Computed values

r2SCAN+U gives La2Cu2O5 (space group P42/m) a net magnetic moment μ of 0.0 μB per atom.